First-principles data

According to HSE06, a neutral Ga vacancy (site 3 of 4) in In3Ga4AsSb6 (Cm) (42-atom cell) (remark: doubtful) has a total spin moment ms of the cell of 0.500 Bohr magnetons and a largest single-site spin moment (m_max) of 0.036 Bohr magnetons.

At the HISS level, a (11-20)-oriented surface of Y₃ScC₂Se₂ (P3m1, #156) (slab thickness = 5.5 Å) (remark: doubtful: it includes the strain energy of another functional's geometry) shows a surface energy per unit area of 1.6 J m-2.

At the MS1 level, a slab cut parallel to the (001) plane of TiMoAl₄ (t_film ≈ 12 Å, surface ∥ parent {001}_tet) shows a calculated band gap of 0.0 eV.

At the PBEsol level, a (110)-oriented surface of Ca₄Mg₅Sc (P4/mmm, #123) (slab thickness = 5.4 Å) shows a mean density of states in a window of roughly ±0.2 eV centred on EF of 1.108 states/eV per atom.

At the r²SCAN level, the (010) surface of CsRb2LaF6 (C2/m) (14.0 Å film) shows an electron affinity (EA) of 1.2 eV.

According to WC, a neutral vacant nitrogen site (VN) (next to 2 Ge and 2 Sn) in Sn₂Ge₃SiN₈ (Imm2, #44) (simulation box of 28 atoms) has a calculated maximum bandgap in the neighbourhood of the Fermi energy of 0.299 eV and a calculated gap between the highest occupied and lowest unoccupied levels of 0.000 eV.

At the PBEsol level, a (11-20)-oriented surface of CaPtAl₂ (R3m, #160) (slab thickness = 4.3 Å) (remark: doubtful) shows a mean density of states in a window of roughly ±0.2 eV centred on EF of 0.535 states/eV per atom.

At the mBEEF level, a tin dopant on an aluminum site (SnAl) in InAlTe₃ (R3m, #160) (substituted fraction x = 1/7) shows a mean density of states in a window of roughly ±0.4 eV centred on EF of 0.254 states/eV per atom.